First-principles data

Crystal	Space group	Case	Method	Remark	Substitutional energy [eV]
Mo4SSe7	P3m1	W substituting for Mo (site 2 of 4), 1 in 12	rev-vdW-DF2	-	0.4
ZrTi2CN2	I4mm	S_{N} (next to 2 Ti and 4 Zr), on 1 of 10 sublattice sites	r2SCAN meta-GGA	doubtful	3.2